{"compound": "orthorhombic TiMgLaN3", "space_group": "#63", "method": "r²SCAN", "atomic volume [Å^3/atom]": 13.1}
{"compound": "tetragonal InAgPo2", "space_group": "#122", "method": "r²SCAN+rVV10", "density [g/cc]": 7.26, "decomposition energy (negative if stable) [meV/atom]": 42, "cohesive energy per atom [eV per atom]": 2.81, "electronic density of states at the Fermi level N(E_F) [per eV per atom]": 0.00}